DFT (r2SCAN) run on tetragonal MoSi2 (molybdenum disilicide) (space group I4/mmm, No. 139), cleavage along a (001) plane doped with Co at Mo sites, C11b structure with 2.44 Co atoms per nm² (equivalently 1 per 4 2D primitive cells), neutral cell, separation between planes 1.33 Å apart, both cleavage faces terminated by Si finished: largest site magnetic moment with the two halves pulled rigidly apart by 0.25 Å = 1.17 μ_B, largest site magnetic moment with the two halves pulled rigidly apart by 0.45 Å = 1.23 μ_B, largest site magnetic moment with the two halves pulled rigidly apart by 0.55 Å = 1.26 μ_B, largest site magnetic moment with the two halves pulled rigidly apart by 0.65 Å = 1.29 μ_B, largest site magnetic moment with the two halves pulled rigidly apart by 0.9 Å = 1.37 μ_B, largest site magnetic moment with the two halves pulled rigidly apart by 1.4 Å = 1.32 μ_B
PBEsol on rescaled r²SCAN geometries run on cubic Mo3Si (trimolybdenum silicide) (space group Pm-3n, No. 223), freestanding NW (wire axis ∥ [100], D = 0.78 nm), 16 atoms per unit cell, composition Mo12Si4 finished: highest atom-resolved magnetic moment = 0.27 μ_B, min. on-site moment μ_min (negative if antiparallel to μ_max) = -0.03 μ_B, sum of local magnetic moments per 16-atom cell = 1.26 μ_B
DFT (r2SCAN) run on cubic RuTi (space group Pm-3m, No. 221), cleavage along the (100) plane, complementary Ti- and Ru-terminated surfaces, initial interplanar distance 1.53 Å at the cleavage plane (remark: r2SCAN probably overstates the clean faces' magnetism) finished: largest site magnetic moment with the two halves pulled rigidly apart by 1.9 Å = 0.47 μ_B, largest site magnetic moment with the two halves pulled rigidly apart by 2.6 Å = 0.61 μ_B, largest site magnetic moment with the two halves pulled rigidly apart by 3.6 Å = 0.72 μ_B, largest local moment μ_max in the unrelaxed, widely separated halves = 0.76 μ_B
PBEsol on rescaled r²SCAN geometries run on tetragonal TiAl (titanium aluminide) (space group P4/mmm, No. 123), freestanding (111) thin film (t = 3.01 nm), slab of 13 atomic layers, Miller indices based on the 4-atom cell (remark: functionals differ widely on its moments) finished: highest atom-resolved magnetic moment = 0.51 μ_B, min. on-site moment μ_min (negative if antiparallel to μ_max) = -0.02 μ_B, sum of local magnetic moments per 26-atom cell = 1.12 μ_B
RPBE on rescaled r²SCAN geometries run on CoSi (space group P213), free-standing 0.62 nm thick (110) film, 12 atomic layers, both faces Si-terminated and cut 0.58 Å above the next Co/Si layer, with 3.7 F atoms/nm² adsorbed in an ordered layer on the top face (remark: functionals differ widely on its moments) finished: highest atom-resolved magnetic moment = 0.64 μ_B, min. on-site moment μ_min (negative if antiparallel to μ_max) = -0.01 μ_B, sum of local magnetic moments per 17-atom cell = 2.24 μ_B